r2SCAN predicts that OsTcMoSc in F-43m, No. 216 has a net magnetic moment μ of 0.00 μB/atom.